crystal & symmetry & theory & result \\
\hline
MgCuIn & F$\bar{4}$3m & DFT-r2SCAN & width of the clear window above the lowest plasmon 0.00 eV; width of the hyperbolic range of photon energy 0.00 eV; chroma C* 29; lightness L* 87; redness a* 14; yellowness b* 25 \\
Li3Bi2ScS6 & P-3m1 & DFT-r2SCAN & volume 20.3 Å³ per atom \\